Computed values

When ν-DyBO3 is calculated with DFT (r2SCAN), the ε∞ is 3.39, the minimum optical phonon frequency at q = 0 is 80 1/cm and the highest Γ-point phonon frequency including LO–TO splitting is 1486 1/cm.
We ran DFT (r2SCAN) on the monoclinic LaAuO3(010) surface (P21/c, #14) and found that its ionization potential (IP) is 6.17 eV.